DFT results

TASK predicts that Fe on Ga's site near the interface of amorphous Al2O3 on amorphous InGaZnO4 (2.3 Å into the amorphous InGaZnO4 from interface 1) (remark: one site in one model; one charge is only metastable; the glass itself may hold the carrier; the same calculation in HSE06 missed its lab check) has a transition level above valence band of amorphous InGaZnO4 (+2/+1) of -0.46 eV.